Computed values

crystal  symmetry  theory  result  observed
Cu1 O4 P1  Pnma  r2SCAN+U  crystallographic density Dx 3.40 g/cm^3  -
half-Heusler MnNiSb  -  r2SCAN  crystallographic density Dx 7.65 g/cm^3; decomposition energy ΔEd (compound minus competing phases) -120 meV atom⁻¹; cohesive energy per atom 3.86 eV/atom; N(EF) 0.29 per eV per atom  density 7530 kg/m³ (C1_b half-Heusler)
Cu2 Ir1 O5 Sr2  P-1  r2SCAN  crystallographic density Dx 7.23 g/cm^3; decomposition energy ΔEd (compound minus competing phases) 116 meV atom⁻¹; cohesive energy per atom 4.86 eV/atom; N(EF) 0.18 per eV per atom  -
Ag4NiTe4  P-1  r2SCAN+rVV10  crystallographic density Dx 8.17 g/cm^3; decomposition energy ΔEd (compound minus competing phases) 59 meV atom⁻¹; cohesive energy per atom 3.14 eV/atom; N(EF) 0.22 per eV per atom  -
B2 Cu1 Ta2  Pmmn  r2SCAN  crystallographic density Dx 13.00 g/cm^3; decomposition energy ΔEd (compound minus competing phases) 37 meV atom⁻¹; cohesive energy per atom 7.11 eV/atom; N(EF) 0.22 per eV per atom  -
MgNi2Fe2Sn2Se7  Immm  r2SCAN+rVV10  crystallographic density Dx 5.65 g/cm^3; cohesive energy per atom 3.87 eV/atom; N(EF) 0.52 per eV per atom  -
BiAuHfTe4  Cm  r2SCAN+rVV10  crystallographic density Dx 8.19 g/cm^3; decomposition energy ΔEd (compound minus competing phases) 67 meV atom⁻¹; cohesive energy per atom 3.75 eV/atom  -
In1 N4 Nb1 W1  Pmma  r2SCAN  crystallographic density Dx 8.58 g/cm^3; decomposition energy ΔEd (compound minus competing phases) 256 meV atom⁻¹; cohesive energy per atom 5.52 eV/atom; N(EF) 0.29 per eV per atom  -
Ba3 Ni1 O5  I4/mcm  r2SCAN  crystallographic density Dx 5.97 g/cm^3; decomposition energy ΔEd (compound minus competing phases) 73 meV atom⁻¹; cohesive energy per atom 5.02 eV/atom; N(EF) 0.38 per eV per atom  -
Ge3 Pd2 Ta1  Cmcm  r2SCAN  crystallographic density Dx 10.47 g/cm^3; decomposition energy ΔEd (compound minus competing phases) 306 meV atom⁻¹; cohesive energy per atom 4.72 eV/atom; N(EF) 0.45 per eV per atom  -
Al1 Mo1 O7 P1  P2_1  r2SCAN+rVV10  crystallographic density Dx 3.24 g/cm^3; decomposition energy ΔEd (compound minus competing phases) 69 meV atom⁻¹; cohesive energy per atom 5.83 eV/atom  -
B1 W2  I4/mcm  r2SCAN  crystallographic density Dx 17.09 g/cm^3; cohesive energy per atom 7.64 eV/atom; N(EF) 0.539 per eV per atom  density 17.09 g/cm³ (tetragonal, theoretical density)
Cu5 S1 Si2  P-1  r2SCAN  crystallographic density Dx 5.88 g/cm^3; decomposition energy ΔEd (compound minus competing phases) 64 meV atom⁻¹; cohesive energy per atom 4.11 eV/atom; N(EF) 0.23 per eV per atom  -
Ir2 O7 Si1  P2_1  r2SCAN  crystallographic density Dx 7.13 g/cm^3; decomposition energy ΔEd (compound minus competing phases) 121 meV atom⁻¹; cohesive energy per atom 5.24 eV/atom; N(EF) 0.33 per eV per atom  -
N5 V4  I4/m  r2SCAN  crystallographic density Dx 5.61 g/cm^3; decomposition energy ΔEd (compound minus competing phases) 87 meV atom⁻¹; cohesive energy per atom 5.86 eV/atom; N(EF) 0.42 per eV per atom  -
Ba1 Mg1 Se6 Sn2  I4/mcm  r2SCAN  crystallographic density Dx 4.43 g/cm^3; decomposition energy ΔEd (compound minus competing phases) 22 meV atom⁻¹; cohesive energy per atom 3.57 eV/atom  -
Cr1 Nb1 O6 Y1  Pna2_1  r2SCAN+U  crystallographic density Dx 5.31 g/cm^3; decomposition energy ΔEd (compound minus competing phases) 59 meV atom⁻¹  -
Y2Pt3Si  P21/c  r2SCAN  crystallographic density Dx 11.39 g/cm^3; decomposition energy ΔEd (compound minus competing phases) 27 meV atom⁻¹; cohesive energy per atom 6.27 eV/atom; N(EF) 0.36 per eV per atom  -
Fe1 In6 Rh1  Pmn2_1  PBEsol  crystallographic density Dx 8.33 g/cm^3; decomposition energy ΔEd (compound minus competing phases) 10 meV atom⁻¹; N(EF) 0.16 per eV per atom  -
half-Heusler TiNiGe  -  r2SCAN  crystallographic density Dx 6.71 g/cm^3; decomposition energy ΔEd (compound minus competing phases) -140 meV atom⁻¹; cohesive energy per atom 5.15 eV/atom  TiNiGe (NiTiSi type, Pnma): density 7.11 g/cm³ (293 K, X-ray density, X-ray diffraction)
YW4B  Cmcm  r2SCAN  crystallographic density Dx 14.03 g/cm^3; decomposition energy ΔEd (compound minus competing phases) 183 meV atom⁻¹; cohesive energy per atom 7.02 eV/atom; N(EF) 0.60 per eV per atom  -
In1 O3 Ru1  P-1  r2SCAN  crystallographic density Dx 7.43 g/cm^3; decomposition energy ΔEd (compound minus competing phases) 187 meV atom⁻¹; cohesive energy per atom 4.72 eV/atom; N(EF) 0.06 per eV per atom  -
Cu5 Fe3  I4/mmm  r2SCAN  crystallographic density Dx 8.52 g/cm^3; decomposition energy ΔEd (compound minus competing phases) 170 meV atom⁻¹; cohesive energy per atom 4.01 eV/atom; N(EF) 0.52 per eV per atom  -
Ni1 S5 Zn3  P2_1  r2SCAN+rVV10  crystallographic density Dx 4.20 g/cm^3; decomposition energy ΔEd (compound minus competing phases) 79 meV atom⁻¹; cohesive energy per atom 3.54 eV/atom; N(EF) 0.04 per eV per atom  -
Ag1 Al1 O6 Ti2  Pbam  r2SCAN  crystallographic density Dx 4.60 g/cm^3; decomposition energy ΔEd (compound minus competing phases) 96 meV atom⁻¹; cohesive energy per atom 6.06 eV/atom  -
Bi2 Ir1 Te5  C2/m  r2SCAN+rVV10  crystallographic density Dx 8.46 g/cm^3; decomposition energy ΔEd (compound minus competing phases) 53 meV atom⁻¹; cohesive energy per atom 3.39 eV/atom; N(EF) 0.13 per eV per atom  -
Ga2 Hg1 S2  P-3m1  r2SCAN+rVV10  crystallographic density Dx 6.04 g/cm^3; decomposition energy ΔEd (compound minus competing phases) 7 meV atom⁻¹; cohesive energy per atom 3.20 eV/atom; N(EF) 0.06 per eV per atom  -
Li2NiO2  Cmc21  r2SCAN+U  crystallographic density Dx 4.10 g/cm^3; decomposition energy ΔEd (compound minus competing phases) 72 meV atom⁻¹  -
Ca7La2Y2O9  I4/mmm  r2SCAN  crystallographic density Dx 4.56 g/cm^3; decomposition energy ΔEd (compound minus competing phases) 45 meV atom⁻¹; cohesive energy per atom 5.67 eV/atom; N(EF) 0.15 per eV per atom  -
Ba1 O5 Zn4  Pmn2_1  r2SCAN  crystallographic density Dx 6.03 g/cm^3; decomposition energy ΔEd (compound minus competing phases) 27 meV atom⁻¹; cohesive energy per atom 4.07 eV/atom  -
Ag1 Bi1 Se1 Te1  Pnma  r2SCAN+rVV10  crystallographic density Dx 7.19 g/cm^3; decomposition energy ΔEd (compound minus competing phases) 72 meV atom⁻¹; cohesive energy per atom 2.93 eV/atom  -
Mg1 S2 Zn1  I-42d  r2SCAN+rVV10  crystallographic density Dx 3.06 g/cm^3; decomposition energy ΔEd (compound minus competing phases) 42 meV atom⁻¹; cohesive energy per atom 3.71 eV/atom  -